Computed values

Within DFT-r2SCAN, CaGa2As2 (R-3m) is found to have a shear modulus G of 44 GPa and a Young's modulus of 107 GPa.
L10 MnPd (P4/mmm) was studied in DFT-r2SCAN, where its shear modulus G equals 74 GPa and its Young's modulus equals 188 GPa.
Within DFT-r2SCAN, As1 H3 La2 (P-3m1, trigonal) is found to have a shear modulus G of 42.7 GPa and a Young's modulus of 107 GPa.
Within DFT-r2SCAN, Ge1 Li1 Zn1 (P-6m2, hexagonal) is found to have a shear modulus G of 39 GPa and a Young's modulus of 95 GPa.
Sc2MgAu4Ga2 (Amm2) was studied in DFT-r2SCAN, where its shear modulus G equals 32 GPa and its Young's modulus equals 86 GPa.
BaRu2Ge2 (I4/mmm) (no spin) was studied in DFT-r2SCAN, where its shear modulus G equals 50 GPa and its Young's modulus equals 119 GPa.
Within DFT-PBE, Ir2 Os3 Ta3 Zr2 (Immm, orthorhombic) is found to have a shear modulus G of 84.3 GPa and a Young's modulus of 225 GPa.
Within r²SCAN+rVV10, lithium hexafluoroplatinate(IV) (P-31m, trigonal) is found to have a shear modulus G of 17 GPa and a Young's modulus of 42 GPa.
Eu1 Ge2 Ir1 (Cmcm, orthorhombic) was studied in DFT-r2SCAN, where its shear modulus G equals 32 GPa and its Young's modulus equals 86 GPa.
Within DFT-r2SCAN, tetragonal tungsten monoboride is found to have a shear modulus G of 221 GPa and a Young's modulus of 550 GPa. Experimentally, WB (β, orthorhombic Bf CrB-type, Cmcm) has a Young's modulus of 608 GPa.
Within DFT-r2SCAN, Hg1 Te2 Zr1 (P6<sub>3</sub>/mmc, hexagonal) is found to have a shear modulus G of 12 GPa and a Young's modulus of 29 GPa.
Within r²SCAN+rVV10, cesium magnesium iodide (P6<sub>3</sub>/mmc, hexagonal) is found to have a shear modulus G of 5 GPa and a Young's modulus of 13 GPa.